Computed values

[HSE06 on r2SCAN geometries] SiC (silicon carbide) (space group P6_3mc, No. 186), H interstitial at the Si-core 30° basal Shockley partial dislocation, 4H polytype, Burgers vector 1/3⟨1-100⟩, line along ⟨11-20⟩, glide plane (0001), core structure: glide set, with its core atoms paired along the line, one defect per 12.3 Å of line (remark: the same calculation in r2SCAN missed its lab check in Si): defect–dislocation interaction energy, attraction counted as positive, Fermi energy 0.72 eV above the valence band edge = 1.43 eV, defect–dislocation interaction energy, attraction counted as positive, Fermi energy 2.96 eV above the valence band edge = 0.28 eV
[HSE06 on r2SCAN geometries] Si (silicon) (space group Fd-3m, No. 227), Te_Si at the extrinsic Frank partial, Burgers vector 1/3⟨111⟩, line along ⟨110⟩, fault plane (111), core structure: 5/7 ring, with every atom fourfold, one defect per 15.4 Å of line (remark: the same calculation in r2SCAN missed its lab check): binding energy to the dislocation (positive = attractive) for a mid-gap Fermi level, charge state +1 at the core and +2 in the bulk = 0.91 eV, Eb to the dislocation (q = +2, Eb > 0 attractive) = 0.55 eV, Eb to the dislocation (q = +1, Eb > 0 attractive) = 1.10 eV, Eb to the dislocation (q = 0, Eb > 0 attractive) = 1.46 eV